Q: What does DD-RSH-CAM give for a neutral Se vacancy (next to 2 Mo and 1 W) in WMo3Se4Te4 [Pmm2] (24-atom cell)?
A: The calculated width of the largest electronic gap close to EF is 0.616 eV and the calculated energy separation between the highest filled and lowest empty states is 0.616 eV.

Q: What does HISS give for Y2AgGe2 [#127]?
A: The electronic DOS in a window of about ±0.4 eV centered on the Fermi energy is 0.326 states/eV per atom.

Task: estimate the LDA result for the (100) surface of La4RuIr [Cmmm] (18.8 Å film) (remark: doubtful: it includes the strain energy of another functional's geometry).
Answer: surface energy γ 0.80 J/m²

Task: estimate the r²SCAN result for Al3PAs2(10-10) surface [#186] (3.4 Å film).
Answer: ionization energy 5.92 eV

Task: estimate the HSE06 result for the I_Br defect in Cs2GeCl5Br [#107] (1 in 4).
Answer: calculated energy separation between the highest filled and lowest empty states 2.648 eV

Task: estimate the PBEsol result for Au6Ag2In(100) surface [#12] (8.7 Å film).
Answer: surface energy γ 1.13 J/m²

Q: What does r²SCAN give for Ta2SnO6(010) surface [#12] (5.8 Å film)?
A: The ionization energy is 6.00 eV.

Q: What does PBEsol give for LaYScAlO6 [#146]?
A: The density is 5.357 g cm⁻³, the mean nearest-neighbour distance is 2.020 angstrom, the lattice parameter a is 5.596 angstrom, the c-axis lattice parameter is 13.57 angstrom, the Sc–neighbour distance averaged over the 6 closest atoms is 2.160 angstrom and the Y–neighbour distance averaged over the 6 closest atoms is 2.224 angstrom.

Q: What does rev-vdW-DF2 give for VNICl3 [#2]?
A: The calculated VBM–CBM gap is 1.06 eV.

Task: estimate the PBEsol result for the V_Se^0 defect (6-fold site) in Ge7SSe2Te4 [#8] (42-atom cell, from the pure elements).
Answer: defect formation energy 2.46 eV

Task: estimate the rVV10 result for the I_Te^0 defect (3-fold site) in beta-tellurium monoiodide (24-atom cell, I-rich).
Answer: defect formation energy -0.13 eV

Task: estimate the optPBE-vdW result for Ir2Co(001) surface [#12] (12.0 Å film).
Answer: calculated VBM–CBM gap 0.00 eV

Task: estimate the PBEsol result for Fe2Co5Ni2Pd3 [C2/m].
Answer: density 9.934 g cm⁻³, mean nearest-neighbour distance 2.455 angstrom, lattice parameter a 10.78 angstrom, lattice parameter b 3.651 angstrom, c-axis lattice parameter 8.003 angstrom and angle β between the conventional lattice vectors a and c 116.5 deg

Task: estimate the optB88-vdW result for SrPb3 [#221].
Answer: compression modulus 36 GPa

Q: What does HSE06 give for the As_O defect in magnesium aluminate (MgAl2O4) [#141] (1 in 16) (remark: doubtful: it includes the strain energy of another functional's geometry)?
A: The energy of substitution is 10.12 eV.

Q: What does OFR2 give for Zn3S2Te [#156] (remark: doubtful: it includes the strain energy of another functional's geometry)?
A: The formation enthalpy is -0.70 eV/atom.